Crystal; System; Functional; Remark; Isotropic hyperfine coupling a_iso of gallium-69 [MHz]; Principal ⁶⁹Ga hyperfine coupling constant of smallest magnitude [MHz]; ⁶⁹Ga HFC tensor principal value of intermediate magnitude [MHz]; ⁶⁹Ga hyperfine tensor eigenvalue of greatest magnitude [MHz]
a-InGaZnO4 (cooling rate 270 K/ps); "Ga atom (neighbours O at 1.79, 1.89 and 1.90 Å; nearest metal Ga at 2.98 Å; 1.7 Å from the defect) with the most spin in its sphere at an O vacancy (charge +1; the missing O was bonded to 1 In, 1 Ga and 2 Zn; nearest metals Ga at 1.7 Å, In at 2.4 Å, Zn at 2.4 Å, Zn at 2.9 Å and Zn at 3.4 Å)"; DFT (r2SCAN); "not checked against measurements; a learned potential made the glass; the structure isn't a minimum in HSE06; this method's Ga and In couplings were 30 to 70% too small in two measured radicals; the isotropic part lacks core polarization; this form is never the stable one in HSE06"; 1459; 1394; 1401; 1580
amorphous Ga2O3; "Ga atom (neighbours O at 1.88, 1.94, 2.08 and 2.31 Å; nearest metal Ga at 2.99 Å; 1.89 Å from the defect) with the most spin in its sphere at an O vacancy (charge +1; the missing O was bonded to 3 Ga; nearest metals Ga at 1.9 Å, Ga at 2.3 Å, Ga at 2.9 Å, Ga at 3.2 Å and Ga at 3.5 Å)"; DFT (r2SCAN); "not checked against measurements; a learned potential made the glass; this method's Ga and In couplings were 30 to 70% too small in two measured radicals; the isotropic part lacks core polarization; this form is never the stable one in HSE06"; 4044; 3967; 3969; 4197